DFT results

crystal & space group & system & method & remark & result \\
\hline
MgSO$_{4}$ & Pmn2$_{1}$ & substitutional silver on the magnesium site, 1 out of 4 & r2SCAN meta-GGA & - & net spin moment of the cell 1 μB; largest spin moment on one atom 0.506 μB \\
CoI2O6 & P21 & S substituting for O (site 1 of 6), 1 in 24 & DFT (PBEsol) & - & net spin moment of the cell 12 μB; largest spin moment on one atom 2.477 μB \\
AsNbO$_{4}$ & P-1 & neutral niobium self-interstitial, supercell of 36 atoms & SOGGA & - & net spin moment of the cell 1 μB; largest spin moment on one atom 0.617 μB \\
BaNiO2 & Cmcm & In substituting for Ni, 1 in 8 & DFT (PBEsol) & - & net spin moment of the cell 1.001 μB; largest spin moment on one atom 0.363 μB \\
GeP & - & substitutional silicon on the phosphorus site in a sheet, 1 out of 18 & r2SCAN meta-GGA & - & net spin moment of the cell 1 μB; largest spin moment on one atom 0.222 μB \\
Al$_{3}$In$_{5}$P$_{3}$As$_{5}$ & Pm & neutral phosphorus monovacancy (next to 1 Al and 3 In), supercell of 32 atoms & HSE06 hybrid DFT & doubtful & net spin moment of the cell 0.000 μB; largest spin moment on one atom 0.000 μB \\
m-HfO$_{2}$ & - & substitutional yttrium on the hafnium site, 12.5% Y-doped & PBE0 & doubtful & net spin moment of the cell 0.500 μB; largest spin moment on one atom 0.143 μB \\
VAlSrO$_{5}$ & C2/c & neutral oxygen monovacancy (3-fold site), supercell of 32 atoms & DFT (PBEsol) & - & net spin moment of the cell 2 μB; largest spin moment on one atom 0.664 μB \\
HInO2 & P213 & neutral In vacancy, 64-atom cell & r2SCAN meta-GGA & - & net spin moment of the cell 3 μB; largest spin moment on one atom 0.732 μB \\
NiZn2O4 & Imma & Cd substituting for Zn (6-fold site), 1 in 8 & r2SCAN meta-GGA & doubtful & net spin moment of the cell 0.628 μB \\
delafossite CuYO$_{2}$ & R-3m & substitutional rhodium on the copper site, 14.3% Rh-doped & GAM & - & net spin moment of the cell 2 μB \\
MgCN$_{2}$ & R-3m & substitutional nickel on the magnesium site, 1 out of 16 & r2SCAN meta-GGA & - & net spin moment of the cell 2 μB; largest spin moment on one atom 1.604 μB \\
B-Gd$_{2}$O$_{3}$ & - & substitutional calcium on the gadolinium site (site 2 of 3), 1 out of 12 & r2SCAN meta-GGA & - & net spin moment of the cell 76 μB; largest spin moment on one atom 6.750 μB \\
AuAlClBr3 & - & Se substituting for Br (site 2 of 3) in a sheet, 1 in 18 & DFT (PBEsol) & - & net spin moment of the cell 1 μB; largest spin moment on one atom 0.356 μB \\
AlPt$_{3}$ & I4/mcm & substitutional chromium on the aluminum site, 1 out of 8 & r2SCAN meta-GGA & doubtful & net spin moment of the cell 3.022 μB \\
SrN6 & Fddd & O substituting for N (3-fold site), 1 in 36 & PBEsol+D3(BJ) & - & net spin moment of the cell 1 μB; largest spin moment on one atom 0.360 μB \\
KOsOCl4 & - & Ca substituting for K in a sheet, 1 in 4 & mBEEF & doubtful & net spin moment of the cell 1.662 μB \\
In2Al4P3Sb3 & P3m1 & Zn substituting for In (next to 3 P and 1 Sb), 1 in 8 & r2SCAN meta-GGA & doubtful: the moment doesn't fit the electron count, so bands are partly filled on this k-mesh & net spin moment of the cell 0.556 μB; largest spin moment on one atom 0.078 μB \\
8H-SiC & P63mc & Ir substituting for Si (site 3 of 4), 12.5% Ir & TPSS & doubtful & net spin moment of the cell 0.002 μB; largest spin moment on one atom 0.001 μB \\
AgAlSiSe4 & I-4 & Mn substituting for Ag, 1 in 5 & r2SCAN meta-GGA & - & net spin moment of the cell 4 μB; largest spin moment on one atom 3.987 μB \\
AgCo & P3m1 & substitutional lead on the silver site (site 1 of 2), 1 out of 18 & r2SCAN meta-GGA & doubtful & net spin moment of the cell 34.41 μB \\
Rb2MgCl2Br2 & I4/mmm & neutral Mg vacancy, 35-atom cell & DFT (PBEsol) & - & net spin moment of the cell 2 μB; largest spin moment on one atom 0.263 μB \\
SnMn$_{2}$MgO$_{6}$ & R3 & substitutional nitrogen on the oxygen site (site 1 of 2), 1 out of 24 & r2SCAN+rVV10 & - & net spin moment of the cell 31 μB; largest spin moment on one atom 4.048 μB \\
ScInGaN3 & Cc & Cd substituting for Sc, 1 in 6 & r2SCAN+D3(BJ) & - & net spin moment of the cell 1 μB; largest spin moment on one atom 0.219 μB \\
scheelite VScO$_{4}$ & - & substitutional manganese on the vanadium site, 1 out of 4 & DFT-LDA & - & net spin moment of the cell 2 μB; largest spin moment on one atom 1.704 μB \\
hexagonal InGaO3 & P63/mmc & Ir substituting for Ga, 1 in 6 & r2SCAN meta-GGA & doubtful & net spin moment of the cell 2 μB \\
FeCo3Si4 & R3 & neutral Fe vacancy, 32-atom cell & HSE06 hybrid DFT & doubtful & net spin moment of the cell 10 μB \\
Cs2V5O13 & I4mm & Cl substituting for O (site 4 of 4), 1 in 26 & DFT (PBEsol) & doubtful: the moment doesn't fit the electron count, so bands are partly filled on this k-mesh & net spin moment of the cell 2.553 μB; largest spin moment on one atom 0.620 μB \\
LaKS$_{2}$ & R-3m & substitutional titanium on the lanthanum site, 1 out of 7 & DFT (PBEsol) & - & net spin moment of the cell 1 μB; largest spin moment on one atom 0.736 μB \\
CrLiRb$_{2}$Br$_{6}$ & P-3m1 & substitutional potassium on the rubidium site, 1 out of 6 & DFT (PBEsol) & - & net spin moment of the cell 9 μB; largest spin moment on one atom 2.856 μB \\
rhombohedral GaLaO$_{3}$ & - & substitutional titanium on the gallium site, 25% Ti-doped & PBEsol+U & - & net spin moment of the cell 1 μB; largest spin moment on one atom 0.874 μB \\
Sc2S3 & Fddd & Pt substituting for Sc (site 1 of 2), 1 in 16 & DFT-LDA & doubtful: the result may owe much to the strain of another method's geometry & net spin moment of the cell 0.929 μB; largest spin moment on one atom 0.315 μB \\